* wurtzite GaN (P63mc), B on Ga's site next to Zn on Ga's site: r2SCAN lowest obtained energy ΔE_min at 4.5 Å defect spacing and charge -1, measured from the closest-pair configuration 0.10 eV